{"formula": "orthorhombic Cu1 Si2", "sg": "Cmcm, no. 63", "xc": "PET-MAD, harmonic, on a structure that the potential relaxed and DFT didn't", "wavenumber of the lowest-lying q = 0 optical phonon computed with an ML potential (negative for an unstable mode) [cm-1]": 16, "maximum phonon frequency at Γ from a machine-learned interatomic potential (no NAC) [cm-1]": 515, "MLIP-predicted frequency of the softest cell-doubling mode (negative for an unstable mode) [cm-1]": -17, "frequency of the most unstable phonon mode with a machine-learned interatomic potential (negative, or 0 if all modes are stable) [cm-1]": -17, "highest phonon frequency from a machine-learned interatomic potential [cm-1]": 515}
{"formula": "trigonal B1 Mn1 O5 Y1", "sg": "P3, no. 143", "xc": "r2SCAN+U", "maximum local magnetic moment [μB]": 2.79, "μ0M [T]": 0.00, "energy change from FM to the most stable non-FM ordering [meV per magnetic atom]": -8}
{"formula": "GaOsO4", "sg": "Cmmm", "xc": "HSE06", "theoretical minimum direct energy gap [eV]": 1.07}
{"formula": "rhombohedral Mg1 N3 Sc1 Zr1", "sg": "R3m, no. 160", "case": "(11-20) surface plane", "xc": "r2SCAN", "surface formation energy [J m⁻²]": 2.23}
{"formula": "CaCu2O3", "sg": "Pmmn", "xc": "r2SCAN+U", "bulk modulus [GPa]": 64}
{"formula": "La2Er2Mg2InAl", "sg": "P4mm", "xc": "r2SCAN", "remark": "4f moments left out", "net magnetization [Bohr magnetons per atom]": 0.00}
{"formula": "BaHfWO6", "sg": "Pc", "xc": "r2SCAN", "density ρ [g/cm^3]": 6.96, "energy above the lowest-energy combination of other phases [meV/atom]": 54, "E_coh per atom [eV/atom]": 6.84}
{"formula": "rhombohedral C1 Cr6 N3", "sg": "R3, no. 146", "case": "(2-1-13) surface plane", "xc": "r2SCAN", "surface formation energy [J m⁻²]": 1.76}
{"formula": "triclinic Cs10 Pb5 Rb2 S4 Sn3 Ti1", "sg": "P1, no. 1", "xc": "r2SCAN", "r2SCAN electronic dielectric constant": 5.83}
{"formula": "triclinic Ge1 Mn1 N5 Si2", "sg": "P-1, no. 2", "xc": "r2SCAN", "maximum local magnetic moment [μB]": 3.16, "μ0M [T]": 0.00, "energy change from FM to the most stable non-FM ordering [meV per magnetic atom]": -123}
{"formula": "Ti3Nb2Mn6Al", "sg": "P-3m1", "case": "double counting: fixed, bands: r2scan, kelvin: 600", "xc": "r2SCAN+DMFT at 600 K with a fixed double counting, paramagnetic", "DMFT bandgap Eg in the PM phase [eV]": 0.0, "effective mass enhancement from dynamical mean-field theory": 1.34, "DMFT-calculated electronic heat capacity coefficient per f.u. [mJ/(mol K²)]": 33.8, "maximum persistent local magnetic moment along one axis in the paramagnetic state (DMFT) [μB]": 0.34, "largest single-axis instantaneous local moment from dynamical mean-field theory [μB]": 1.98}
{"formula": "orthorhombic Li2 Mg2 Mn1 Mo2 Ni1 O8", "sg": "C222, no. 21", "xc": "r2SCAN+U", "theoretical energy gap [eV]": 2.51}
{"formula": "orthorhombic Au2 Mo1 O6 Pt1", "sg": "Pbca, no. 61", "xc": "r2SCAN", "theoretical minimum direct energy gap [eV]": 0.71}
{"formula": "orthorhombic Hf1 O12 Sn1 W2 Zn2", "sg": "Pnc2, no. 30", "xc": "r2SCANh", "net magnetization [Bohr magnetons per atom]": 0.00}
{"formula": "tetragonal B1 Ga1 Mn1", "sg": "I4/mmm, no. 139", "xc": "r2SCAN", "maximum local magnetic moment [μB]": 2.15, "μ0M [T]": 0.00, "magnitude of the spin polarisation of the Fermi-level density of states [%]": 0.00, "energy change from FM to the most stable non-FM ordering [meV per magnetic atom]": -44}
{"formula": "Na2OsF7", "sg": "P21/c", "xc": "r2SCAN", "enthalpy of formation [eV/atom]": -2.43}
{"formula": "MnZrGeN3", "sg": "P-1", "xc": "r2SCAN", "density ρ [g/cm^3]": 6.08, "energy above the lowest-energy combination of other phases [meV/atom]": 98, "E_coh per atom [eV/atom]": 5.38, "N(EF) [per eV per atom]": 0.19}
{"formula": "tetragonal Be6 P2 S1 Si1", "sg": "P-4m2, no. 115", "xc": "HSE06", "theoretical energy gap [eV]": 0.83}
{"formula": "tetragonal Ir1 O4 Os1", "sg": "I41md, no. 109", "case": "plane: (0 0 1), along: 1 0 0", "xc": "r2SCAN", "τ_ideal on (001) along [100] [GPa]": 31.3, "γ at τ_max [%]": 28}
{"formula": "orthorhombic Ga1 Ni1 Sc1", "sg": "Pnma, no. 62", "xc": "the RPA on formation and cohesion (on r2SCAN's orbitals)", "E_f (RPA) [eV/atom]": -0.67, "RPA cohesive energy [eV/atom]": 4.31}
{"formula": "Ta2N", "sg": "I41/amd", "case": "no spin", "xc": "r2SCAN", "enthalpy of formation [eV/atom]": -0.94, "measured": "Ta2N (phase not stated): formation enthalpy = -270.9 kJ/mol, or -0.9359 eV/atom (298 K)"}
{"formula": "NiFeAl2S5", "sg": "Cm", "xc": "r2SCAN+rVV10", "cell volume per atom [A^3/atom]": 17.0}
{"formula": "monoclinic As4 Ba1 Ge2 Rh2", "sg": "P21/c, no. 14", "xc": "r2SCAN", "cell volume per atom [A^3/atom]": 20.9}
{"formula": "rhombohedral Dy2 Mn3 Si1", "sg": "R-3m, no. 166", "xc": "r2SCAN", "density ρ [g/cm^3]": 7.64, "N(EF) [per eV per atom]": 0.69}
{"formula": "monoclinic Si1 Te3", "sg": "P21/c, no. 14", "xc": "r2SCAN+rVV10", "density ρ [g/cm^3]": 4.62, "energy above the lowest-energy combination of other phases [meV/atom]": 44, "E_coh per atom [eV/atom]": 3.10}
{"formula": "orthorhombic Fe1 Li2 Mg1 O4", "sg": "Pmn21, no. 31", "xc": "PBEsol+DMFT at 600 K, paramagnetic", "largest single-axis instantaneous local moment from dynamical mean-field theory [μB]": 3.92, "maximum persistent local magnetic moment along one axis in the paramagnetic state (DMFT) [μB]": 3.79, "PM-phase electronic gap within DMFT [eV]": 0.3}
{"formula": "monoclinic Au1 Ir1 Se4", "sg": "P2/m, no. 10", "case": "nonmagnetic calculation", "xc": "r2SCAN+rVV10", "cell volume per atom [A^3/atom]": 21.5}
{"formula": "tetragonal N1 O1 P1 Zr2", "sg": "P4/nmm, no. 129", "xc": "r2SCAN+rVV10", "cell volume per atom [A^3/atom]": 14.8}
{"formula": "orthorhombic Mg1 N3 Y1 Zr1", "sg": "Cmcm, no. 63", "case": "(0 2 3) surface plane", "xc": "r2SCAN", "surface formation energy [J m⁻²]": 0.56}
{"formula": "trigonal Au1 Cr2 O4 Sb1", "sg": "P3, no. 143", "xc": "r2SCAN+U+rVV10", "enthalpy of formation [eV/atom]": -1.75}
{"formula": "tetragonal Cu1 La1 N2 Zr1", "sg": "P4/nmm, no. 129", "xc": "r2SCAN", "density ρ [g/cm^3]": 7.00, "energy above the lowest-energy combination of other phases [meV/atom]": 103, "E_coh per atom [eV/atom]": 5.92, "N(EF) [per eV per atom]": 0.25}
{"formula": "tetragonal Fe2 Mg1 Ti4", "sg": "I4/mmm, no. 139", "case": "(1 0 1) surface plane", "xc": "r2SCAN", "E_vac − EF [eV]": 3.57}